Q: What does r²SCAN+rVV10 give for polar o-HfO2 with 6.25% of the cations replaced by Sc and 1.56% of the O sites left vacant as compensation ((111) epitaxial film, +1% biaxial strain, alloy modeled by one Hf30Sc2O63 SQS)?
A: The mean polar displacement of the anions from their fluorite sites is 0.263 angstrom.

Q: What does r²SCAN+rVV10 give for polar o-ZrO2 with 6.25% of the cations replaced by Lu and 1.56% of the O sites left vacant as compensation ((111) epitaxial film, 0% biaxial strain, alloy modeled by one Zr30Lu2O63 SQS)?
A: The mean polar displacement of the anions from their fluorite sites is 0.270 angstrom.

Task: estimate the r²SCAN+rVV10 result for polar orthorhombic (Pca21) ZrO2 with Ta on 6.25% of the cation sites and N on 3.12% of the anion sites (stress-free, one quasi-random Zr30Ta2O62N2 cell).
Answer: mean polar displacement of the anions from their fluorite sites 0.283 angstrom